Task: estimate the r2SCAN+rVV10 result for the reaction N-H* + MoO2Cl2 → N-MoO2Cl* + HCl (first ligand exchange) on θ-TaN(0001), with a full layer of NH in the places of the next N (0.89 nm² cell) (remark: this method missed its lab check on barriers; a higher saddle may lie on the way; a lower path may exist; a structure isn't fully relaxed; its electronic state is in doubt).
Answer: forward reaction barrier from the adsorbed state 1.02 eV and barrier for the back reaction of the adsorbed products 1.66 eV

Q: What does RPBE on r2SCAN+rVV10 geometries give for the Rh(111)/Pca2_1-Hf₀.₅Zr₀.₅O₂(111)/Rh(111) junction in short circuit (6 cation planes thick, ordered alloy, fcc Rh strained to fit the film, abrupt single-domain model, polarization counted from cubic fluorite, with 1/2 O removed and 1/2 F added for each outermost cation at its top interface, polarized away from the top interface) (remark: not checked against measurements)?
A: The out-of-plane electric field in the film (negative when opposite to the polarization) is 2.6 MV/cm.

Task: estimate the HSE06 on r2SCAN+rVV10 geometries result for P21/c HfO₂ with 6.25% of the cations replaced by Ca and 12.5% by Nb (fully relaxed, single Hf₂₆Nb₄Ca₂O₆₄ SQS) (remark: not checked against measurements).
Answer: ΔE vs. Pca2_1 -83.2 meV per formula unit

Q: What does HSE06 give for Al(La) in C-type lanthanum(III) oxide (Wyckoff position 24d, coordinated by 6 O at an average distance of 2.45 Å) (remark: the carriers may be the host's own; r2SCAN misplaces the host's 4f levels; a charge may not be stable; the host's gap may be too narrow)?
A: The transition level (2+/0) above E_v is 1.29 eV and the transition level (2+/0) below E_c is 3.65 eV.

Task: estimate the r2SCAN result for K migration by the vacancy mechanism in ScAl in Pm-3m (on Al's site, paired with a vacancy of Al) (remark: this method missed its lab check; the whole cell distorts, so it may depend on the cell's size).
Answer: activation energy of diffusion at a fixed vacancy concentration 2.31 eV

Q: What does r2SCAN give for cubic platinum dialuminide (PtAl₂) in Fm3̄m, No. 225 (C1 fluorite lattice, fully relaxed shear along [112̄] on the (111) plane) (remark: not checked against measurements; in r2SCAN an instability sets in before the peak)?
A: The engineering shear strain at peak shear stress is 33 %.

Q: What does r2SCAN + T-matrix and Boltzmann transport give for Alᵢ in zinc(II) oxide (ZnO) (q = +3, n_def = 1 × 10²⁰ cm⁻³, no scattering by free carriers) (remark: this method missed its lab check on dopants that give free carriers; the defect's scattering is probably a little low; rough, as an atom is too loosely held to be harmonic; its structure depends on the supercell's size)?
A: The average phonon-defect scattering rate at 1.5 THz is 87 ns⁻¹, the average phonon-defect scattering rate at 2 THz is 120 ns⁻¹, the average phonon-defect scattering rate at 3 THz is 130 ns⁻¹ and the average phonon-defect scattering rate at 4 THz is 160 ns⁻¹.

Task: estimate the HSE06 on r2SCAN geometries result for an O atom (neighbours Ga at 1.89 Å (which has 4 O), Ga at 1.93 Å (3 O), Zn at 2.02 Å (5 O), In at 2.35 Å (5 O); 2.51 Å from the defect) at an O vacancy holding one H (charge +1; as H on metal; the missing O was bonded to 2 In, 1 Ga and 1 Zn; nearest metals Ga at 1.9 Å, Zn at 2.1 Å, In at 2.3 Å, In at 2.7 Å and In at 3.2 Å) in In-Ga-Zn oxide (amorphous, 3:2:1 metal atomic ratio) (remark: such values missed their lab check; a learned potential made the glass; the sign means little, as η is near 1).
Answer: electric quadrupole coupling constant C_Q of the O-17 nucleus -3.35 MHz and η (EFG) 0.97